{"compound": "In₂SeS", "space_group": "R3m", "method": "DFT-LDA", "cell volume per atom [Å³/atom]": 26}
{"compound": "MoVSe4", "space_group": "P-6m2", "method": "r²SCAN", "remark": "doubtful: the gap is so narrow that the bands may be crossed or inverted", "calculated bandgap energy [eV]": 0.1}